* Al$_{2}$GeSe$_{3}$Br$_{2}$ (space group P-3m1), element: Se: r2SCAN avg. screening shift (Se 3d5/2) 0.73 eV
* trigonal AlScSe2Br2 (space group P-3m1, #164), element: Se: r2SCAN avg. screening shift (Se 3d5/2) 1.08 eV
* CuAl$_{2}$Se$_{3}$Br$_{2}$ (space group P-3m1), element: Se: r2SCAN avg. screening shift (Se 3d5/2) 0.68 eV